Calculated properties

double perovskite Eu2HoTaO6
functional: r²SCAN
highest phonon frequency: 761 cm-1
mean phonon frequency: 286 cm-1
Debye temperature of the mean phonon frequency: 549 K
widest phonon gap: 57 cm-1
zero point energy: 53.3 meV/atom
isochoric specific heat at 298 K: 0.277 J/(g K)